Calculated properties

trigonal Ti$_3$SeS$_5$ (P31m)
functional: rVV10
formation energy per atom: -1.38 eV/atom

rhombohedral Zn$_5$STe$_4$ (R3m), +1.12% shear strain between [11-20] and [0001]
functional: r²SCAN
remark: without LO-TO splitting
maximum zone-center phonon frequency (no LO-TO splitting): 306 cm-1